Q: What does r2SCAN+rVV10 give for the reaction C3H9OSi* + H2O → C3H10OSi + OH* at a full inhibitor layer of chlorotrimethylsilane (bound by SiMe3Cl + H* → SiC3H9* + HCl; 2.5 per nm²) on amorphous HfO2 with 6.7 OH per nm² (1.19 nm² cell) (remark: one patch of a glass that a learned potential made)?
A: The O–Hf bond length of the newly formed bond in the product is 1.95 Å.